DFT results

At the PBE level, the (100) surface of HfTiO4 (space group P21) (9.9 Å film) shows an electron affinity χ of 4.9 eV.
According to LDA, an indium(III) nitride(10-10) slab (6.1 Å film) has an electron affinity χ of 4.7 eV. Measurements on InN (P63mc) find an electron affinity of 5.8 eV (approximate value).